H interstitial in amorphous In-Sn-O (In:Sn = 9:1) by r²SCAN (remark: a learned potential made the glass; not checked against measurements; some of its traps are shallow in r2SCAN, and may ionise in a larger cell) => standard deviation across sites of the energy of a hydroxyl next to two trapped electrons relative to the hydride in charge state -1 0.68 eV
H interstitial in amorphous In-Sn-O (In:Sn = 5:1) by HSE (remark: a learned potential made the glass; not checked against measurements; some of its traps are shallow in r2SCAN, and may ionise in a larger cell) => standard deviation across sites of the energy of a hydroxyl next to two trapped electrons relative to the hydride in charge state -1 0.48 eV
H interstitial in amorphous In-W-O (In:W = 5:1) by HISS (remark: a learned potential made the glass; not checked against measurements) => standard deviation across sites of the energy of a hydroxyl next to two trapped electrons relative to the hydride in charge state -1 0.56 eV
interstitial H in amorphous In-Mg oxide (In:Mg = 5:1) by DD-PBE0 (remark: a learned potential made the glass; not checked against measurements; some of its traps are shallow in r2SCAN, and may ionise in a larger cell) => standard deviation across sites of the energy of a hydroxyl next to two trapped electrons relative to the hydride in charge state -1 0.49 eV